Compound; System; Functional; Remark; Lower limit of log10 r_uptake(Co(0001)) − log10 r_uptake(SiO2) at 150 °C; Lower limit of log10 r_uptake(Co(0001)) − log10 r_uptake(SiO2) at 250 °C; Lower limit of log10 r_uptake(Co(0001)) − log10 r_uptake(SiO2) at 350 °C; Upper bound for the uptake rate on Co(0001) relative to that on SiO2, as log10, at 150 °C; Upper bound for the uptake rate on Co(0001) relative to that on SiO2, as log10, at 250 °C; Upper bound for the uptake rate on Co(0001) relative to that on SiO2, as log10, at 350 °C
clean (0001) surface of cobalt in comparison with amorphous SiO2 bearing 4.1 OH per square nanometer; "initial uptake of HfCl4 after the inhibitor butanal (100 Pa; a full layer wherever it stays), partial pressure of the precursor: 10 Pa"; transition-state theory on optB88-vdW//r2SCAN+rVV10 (no better than guessing on published processes); "r2SCAN+rVV10 missed its lab check on sticking probabilities; first steps on ideal surfaces, not a film's selectivity; one patch of a glass that a learned potential made; the limits are for a further step that takes 1 s or no time; the slab has a lower form; this approach missed its lab check on selectivity; uptake on Co(0001) is rough"; -40.2; -35.9; -32.9; -36.1; -30.0; -25.9